Computed values

* CsIrSn4 (I4/mcm, tetragonal): PBE enthalpy of formation -0.24 eV/atom
* VFeP2 (P6_3/mmc, hexagonal): r²SCAN cell volume per atom 12.9 Å3/atom
* La2NiC2 (I4/mmm, tetragonal): r²SCAN net spin moment 0.00 Bohr magnetons per atom
* rock-salt SnAs (Fm-3m), (100) surface: PBE γ_surf 0.31 J/m^2
* TiSn2O4 (P4_2/mbc, tetragonal), (110) facet: r²SCAN ionization potential 4.95 eV
* NaLuO2 (R-3m): r²SCAN enthalpy of formation -3.02 eV/atom
* CuBe2AlTe4 (I-4): HSE06+D3 cell volume per atom 23.6 Å3/atom
* potassium tetrafluorozincate (K2ZnF4) (I4/mmm, tetragonal), Ba on the K site: the study of a defect (r2SCAN, against HSE06's band edges, with one trapped carrier's self-interaction removed) defect formation enthalpy at mid-gap E_F under the growth conditions most favourable to the defect -0.26 eV
* CsNi2P2 (I4/mmm, tetragonal): PBE enthalpy of formation -0.51 eV/atom
* Ba2RuH6 (Fm-3m, cubic): r²SCAN enthalpy of formation -0.67 eV/atom
* lithium peroxide (LiO) (Fm-3m, cubic), no spin: PBE enthalpy of formation -0.92 eV/atom [experimental value: Li2O2 (P63/mmc): formation enthalpy = -151.7 kcal/mol, or -1.645 eV/atom (298 K)]
* Ba2Pt2H (Pmmn), (001) surface: r²SCAN γ_surf 0.38 J/m^2